First-principles data

- Sc$_2$GeSe in C2/c, No. 15: SevenNet-l3i5 (machine-learned potential) E$_{form}$ -1.3 eV atom⁻¹
- Sn$_2$CdPbSe$_4$ in I4/mmm, No. 139: SCAN (remark: doubtful: it includes the strain energy of another functional's geometry) E$_{form}$ -0.5 eV atom⁻¹